Computed values

With r²SCAN, we obtain for a neutral Ge vacancy in Co7Ge (space group Pmm2) (32-atom cell) a density of states within about 0.4 eV of the Fermi level of 0.827 states/eV per atom, a spin polarisation near the Fermi level of -65.23 %, a net spin moment of the cell of 49.1 μB and a largest spin moment on one atom of 1.946 μB.

With r2SCAN+rVV10, we obtain for Hf substituting for Ti in ZrTiMoCu (space group F-43m) (1 in 8) a density of states within about 0.4 eV of the Fermi level of 0.726 states/eV per atom.

Calculations on Pt8In2P (space group Cmmm) with HSE06 yield a density of states within about 0.4 eV of the Fermi level of 0.371 states/eV per atom.

Calculations on neutral antisite platinum on the selenium sublattice in La2PtSe (space group P63/mmc) (simulation box of 32 atoms) with mTASK yield a density of states within about 0.4 eV of the Fermi level of 0.552 states/eV per atom.

Calculations on gallium substituting for germanium (next to 6 Hf and 3 Pd) in HfPdGe (space group P31m) (1 in every 9 substituted) with HSE06 yield a density of states within about 0.4 eV of the Fermi level of 0.324 states/eV per atom.

With r²SCAN, we obtain for MoGeSi (space group P4/mmm) a density of states within about 0.4 eV of the Fermi level of 0.148 states/eV per atom.

Calculations on Cr2In4Se7S (space group Cm) with HSE06 yield a density of states within about 0.4 eV of the Fermi level of 0.197 states/eV per atom, a spin polarisation near the Fermi level of 14.53 % and a largest spin moment on one atom of 3.327 μB.

Calculations on a neutral Pd vacancy in Cs2PdAuO4 (space group Amm2) (32-atom cell) with HSE12s yield a density of states within about 0.4 eV of the Fermi level of 0.419 states/eV per atom.

With PBEsol, we obtain for neutral antisite antimony on the titanium sublattice in TiV5Sb2 (space group P-4m2) (simulation box of 32 atoms) a density of states within about 0.4 eV of the Fermi level of 0.922 states/eV per atom.

Calculations on Mg2RuSn (space group P63/mmc) with LDA (remark: doubtful: the average over energy may be far from the value at the Fermi level itself, and can even change the other way) yield a density of states within about 0.4 eV of the Fermi level of 0.605 states/eV per atom.

With M11-L, we obtain for a neutral vacant lanthanum site (next to 10 Mg and 3 Pt) in Mg4La2PtCu (space group Amm2) (simulation box of 32 atoms) a density of states within about 0.4 eV of the Fermi level of 0.495 states/eV per atom.

Calculations on a neutral V vacancy in VCrB2 (space group Amm2) (28-atom cell) with rMS-RPBEl yield a density of states within about 0.4 eV of the Fermi level of 0.402 states/eV per atom.

Calculations on VTa3NbC5 (space group R3m) with PBEsol yield a density of states within about 0.4 eV of the Fermi level of 0.379 states/eV per atom, a shear modulus (Hill average) of 223.7 GPa, a Young's modulus (Hill average) of 547.9 GPa, an elastic constant C11 of 618.3 GPa, an elastic constant C12 of 167.2 GPa and an elastic constant C13 of 212.4 GPa.

With optB88-vdW, we obtain for MoPt3 (space group P4/mmm) a density of states within about 0.4 eV of the Fermi level of 0.827 states/eV per atom.

With HSE06, we obtain for LaScAl2 (space group P4/mmm) a density of states within about 0.4 eV of the Fermi level of 0.431 states/eV per atom, a shear modulus (Hill average) of 39.44 GPa, a Young's modulus (Hill average) of 97.99 GPa, an elastic constant C11 of 80.07 GPa, an elastic constant C12 of 56.21 GPa and an elastic constant C13 of 47.45 GPa.

Calculations on a neutral Ti-on-Al antisite in Ti6Al2N (space group P-3m1) (27-atom cell) with r²SCAN yield a density of states within about 0.4 eV of the Fermi level of 0.903 states/eV per atom.

Calculations on Y2Ni3ZnGe4 (space group P-4m2) with LDA yield a density of states within about 0.4 eV of the Fermi level of 0.417 states/eV per atom.

Calculations on TiNbZn2 (space group P4/mmm) with r2SCAN+SOC yield a density of states within about 0.4 eV of the Fermi level of 0.642 states/eV per atom.

Calculations on a neutral vacant magnesium site (site 2 of 3) in Mg9LaY2 (space group C2/m) (simulation box of 36 atoms) with optB88-vdW yield a density of states within about 0.4 eV of the Fermi level of 0.871 states/eV per atom.

With TM, we obtain for NaPdTl2F6 (space group I4/mmm) a density of states within about 0.4 eV of the Fermi level of 0.296 states/eV per atom.

With HSE06, we obtain for lead substituting for antimony (site 2 of 2) in La8Sb5Te (space group I-4) (1 in every 10 substituted) a density of states within about 0.4 eV of the Fermi level of 0.795 states/eV per atom.

With r²SCAN, we obtain for Al substituting for Cu in infinite-layer SrCuO2 (space group P4/mmm) (12.5% Al) a density of states within about 0.4 eV of the Fermi level of 0.157 states/eV per atom.

Calculations on platinum substituting for scandium in rock-salt ScSe (1 in every 16 substituted) with optB86b-vdW yield a density of states within about 0.4 eV of the Fermi level of 0.609 states/eV per atom.

Calculations on La2Pt4ZnGa3 (space group P-4m2) with WC yield a density of states within about 0.4 eV of the Fermi level of 0.658 states/eV per atom.

With PBEsol, we obtain for Zn substituting for Pt in Pt3Cu4 (space group R3) (16.7% Zn) a density of states within about 0.4 eV of the Fermi level of 0.445 states/eV per atom.

Calculations on CaCu2As2 (space group P-3m1) with PBEsol yield a density of states within about 0.4 eV of the Fermi level of 0.627 states/eV per atom.

With PBEsol, we obtain for TaSi2C3 (space group Cm) a density of states within about 0.4 eV of the Fermi level of 0.274 states/eV per atom.

Calculations on Pb substituting for As (4-fold site) in Ca2Cu4GeAs3 (space group C222) (1 in 9) with vdW-DF3-opt1 yield a density of states within about 0.4 eV of the Fermi level of 0.275 states/eV per atom.

Calculations on V2MoSi2 (space group P4/mbm) with r²SCAN yield a density of states within about 0.4 eV of the Fermi level of 0.740 states/eV per atom.

Calculations on iron substituting for nickel in Ni2Cu4Al9 (space group P-3m1) (1 in every 6 substituted) with r²SCAN yield a density of states within about 0.4 eV of the Fermi level of 0.207 states/eV per atom.

With PBEsol, we obtain for Ru substituting for Rh in Hf2Ti3Rh (space group R-3m) (1 in 4) a density of states within about 0.4 eV of the Fermi level of 1.224 states/eV per atom.

With BEEF-vdW, we obtain for indium substituting for gallium in Zr2GaC (space group R3m) (1 in every 7 substituted) a density of states within about 0.4 eV of the Fermi level of 0.439 states/eV per atom.